- B2 MgY (Pm3̄m, no. 221), starting prototype: CsCl: DFT (PBEsol) lattice constant a 3.758 Å, density 3.542 g/cm³, mean distance to the nearest neighbour 3.255 Å, shortest distance from Mg to another atom 3.255 Å [expt.: a = 3.76 Å (CsCl type)]
- Ga₄Te₂SeS, two-dimensional crystal: DFT (PBEsol) lattice constant a 3.864 Å, lattice constant b 6.641 Å, mean distance to the nearest neighbour 2.457 Å, height between the outermost atoms 5.168 Å, shortest distance from Te to its first shell of neighbours 2.626 Å, longest distance from Te to its first shell of neighbours 2.664 Å